First-principles data

compound & space group & system & functional & result \\
\hline
C28H22CuN8O6 & P-1 & - & r2SCAN+rVV10 & linear pressure coefficient of E_g -32.3 meV/GPa; computed hydrostatic deformation potential of the gap (dE_g/dlnV) 0.45 eV; computed change in the smallest direct energy gap per unit volumetric strain 1.05 eV; bulk modulus B 14.0 GPa \\
KCdSb & P4/nmm, #129 & - & r2SCAN+rVV10 & number of 5p electrons per antimony atom in filled states 4.6; mean energy of the filled antimony 5p states measured from the valence band edge -1.98 eV \\
Cm3Re2O10 & C2/m & - & DFT (r2SCAN) & average Bader charge of Cm 2.21 e; Bader partial charge averaged over Re sites 2.58 e; Bader partial charge averaged over O sites -1.18 e \\
Y₂Fe₃Ni & R3̄m, #166 & - & DFT (r2SCAN) & absorption cross section per unit volume of a small sphere in water from 400 to 700 nm 17 μm²/μm³; absorption cross section per unit volume of a small sphere in water from 700 to 1350 nm 4.4 μm²/μm³ \\
NbVCSe₂ & P3m1, #156 & - & r2SCAN+rVV10 & reflectance at 450 nm 44 %; reflectance at 550 nm 42 %; reflectance at 633 nm 46 %; reflectance at 650 nm 46 % \\
KPaUO₆ & Imma, #74 & - & r2SCAN shifted to the HSE06 gap + spin-orbit coupling & direct absorption edge (α = 1 μm⁻¹) 3.63 eV; computed excess of the optical onset over the energy gap 0.16 eV; direct absorption edge (α = 10 μm⁻¹) 4.49 eV; optical absorption coefficient for vertical transitions at a wavelength of 589 nm 0.00 per μm; η_max of an ideal 0.5 μm thick solar cell (direct transitions only) 0.7 % \\
Mg₄InSn₄ & I4/m, #87 & 119Sn Mössbauer parameters & DFT (r2SCAN) & chemical isomer shift of tin relative to SnO₂ or CaSnO₃ 2.67 mm/s; Mössbauer quadrupole splitting of tin 1.06 mm/s; principal EFG component V_zz at the Sn site -12.7 ×10²¹ V/m²; Sn quadrupolar asymmetry parameter η_Q 0.11 \\
TaV₂Ru₃ & P4/mmm, #123 & - & DFT (r2SCAN) & Bader partial charge averaged over Ta sites 0.99 e; Bader partial charge averaged over V sites 1.15 e; Bader partial charge averaged over Ru sites -1.09 e \\
CaYMgAl & F4̄3m, #216 & - & DFT (r2SCAN) & ε_2^inter(0.5 eV) 34; ε_2^inter(0.75 eV) 75; ε_2^inter(1 eV) 24; ε_2^inter(1.25 eV) 20; ε_2^inter(1.5 eV) 19; ε_2^inter(2 eV) 19 \\
HfPtZn₁₁ & C2/m, #12 & - & DFT (r2SCAN) & DOS(E_F) 0.26 per eV per atom \\
GeSi15 & P-1 & - & r2SCAN shifted to the HSE06 gap & n_∞ 3.35; ε_inf 11.2; n(589 nm) 3.78; long-wavelength Δn 0.001; birefringence Δn at 589 nm 0.005; direct absorption edge (α = 1 μm⁻¹) 2.94 eV \\
Ba₂ThPoO₆ & R3̄, #148 & - & DFT (r2SCAN) & electron DOS effective mass 2.5 mₑ; effective DOS N_c (T = 300 K) 9.8e+19 cm^-3; energy separation to the next conduction band 0.26 eV; valence-band hole effective mass 0.65 mₑ; m*_DOS,h 1.3 mₑ; effective valence band density of states (300 K) 3.7e+19 cm^-3 \\